rev-vdW-DF2 gives the band of the rock of CH3 bonded to N (the 3rd highest in wavenumber of 3 such; 3 modes per cell) at the reacting site after the step O-Mo(NMe2)3* → O-MoH(NMe2)2* + MeN=CH2 (earlier: Mo(NMe2)4 binds at O-H and loses NMe2 as HNMe2) on α-cristobalite SiO2(101) with 4.9 single silanols per nm² (1.6 nm² cell) (remark: not checked against measurements; the product may have lower forms) a per-cell infrared absorption intensity for light polarized normal to the surface of 6.0 km/mol.